Calculated properties

orthorhombic AgCoLa in Pmma by r²SCAN => mean atoms-in-molecules (AIM) basin volume for La 23.3 Å^3, mean atoms-in-molecules (AIM) basin volume for Co 18.8 Å^3, mean atoms-in-molecules (AIM) basin volume for Ag 26.3 Å^3
triclinic AuAg$_2$TlBr$_6$ in P1 by r2SCAN+rVV10 => mean atoms-in-molecules (AIM) basin volume for Tl 33.0 Å^3, mean atoms-in-molecules (AIM) basin volume for Ag 23.0 Å^3, mean atoms-in-molecules (AIM) basin volume for Au 21.1 Å^3, mean atoms-in-molecules (AIM) basin volume for Br 33.3 Å^3
Y5PtS4 in I4/mmm by r²SCAN => mean atoms-in-molecules (AIM) basin volume for Y 15.2 Å^3, mean atoms-in-molecules (AIM) basin volume for Pt 33.7 Å^3, mean atoms-in-molecules (AIM) basin volume for S 27.4 Å^3
tetragonal Pt$_3$Pd$_{12}$Rh in P4/mmm by r²SCAN => mean atoms-in-molecules (AIM) basin volume for Rh 14.8 Å^3, mean atoms-in-molecules (AIM) basin volume for Pd 14.5 Å^3, mean atoms-in-molecules (AIM) basin volume for Pt 16.9 Å^3